Calculated properties

[r2SCAN+rVV10] α-cristobalite SiO2(101) with a single-silanol density of 4.9 nm⁻², reaction Mg-O-H* + InMe3 → Mg-O-InMe2* + CH4 (next cycle's ligand exchange; following O-H* + MgCp2 → O-Mg(C5H5)* + CpH and then O-Mg(C5H5)* + H2O → O-Mg(OH)* + CpH; the grafted Mg is bonded to two O and one OH of the surface), A_cell = 1.63 nm² (remark: the reference surface relaxed to a lower form; the starting fragment isn't quite the equation's): TS bond length of the new H-C bond = 1.41 Å, TS bond length of the new In-O bond = 3.12 Å, saddle-point distance R(O···H) of the bond broken in the reaction = 1.23 Å, saddle-point distance R(In···C) of the bond broken in the reaction = 2.41 Å, lower limit for the imaginary reaction-coordinate frequency of the activated complex = 933 cm⁻¹
[HSE06 + one-dimensional multiphonon theory] o-hafnium dioxide (No. 29), point defect W_Hf, spin magnetic moments of 2 and 1 μB in charge states -2 and -3, respectively (remark: one charge is never the lowest (negative U); depends on where the coupling is taken; such values missed their lab check badly, and real capture can be far faster): σ_n (direct multiphonon, 300 K, q = -2) = 8e-18 cm², σ_n (direct multiphonon, 150 K, q = -2) = 6.2e-19 cm², σ_n (direct multiphonon, 450 K, q = -2) = 2.5e-17 cm², direct multiphonon electron capture coefficient at 300 K for the defect in charge state -2 = 6.8e-11 cm³/s, local Arrhenius activation energy of the electron-capture cross-section σ_n at about 300 K, trap charge -2 before capture = 0.08 eV